Simulation summary

With r2SCAN, we obtain for Sn2Nb3ZrC2 in P3m1 a formation energy from the elements of -0.58 eV atom⁻¹.
With r2SCAN, we obtain for TiLa8 in I4/mmm a formation energy from the elements of 0.09 eV atom⁻¹.
Calculations on BiSrBaF2 in I4mm with r2SCAN+rVV10 yield a formation energy from the elements of -2.97 eV atom⁻¹.
Calculations on Y20Si12C in P2/m with r2SCAN yield a formation energy from the elements of -0.79 eV atom⁻¹.
Calculations on EuSnAs2O8 in C2/m with r2SCAN yield a formation energy from the elements of -1.88 eV atom⁻¹.
Calculations on FeHf2B2 in P4/mbm with r2SCAN yield a formation energy from the elements of -0.65 eV atom⁻¹.
With r2SCAN+rVV10, we obtain for C8H2Cu2N12O in C2/c a formation energy from the elements of 0.23 eV atom⁻¹.
With r2SCAN+rVV10, we obtain for SnNpK2Se4 in P2/m a formation energy from the elements of -1.34 eV atom⁻¹.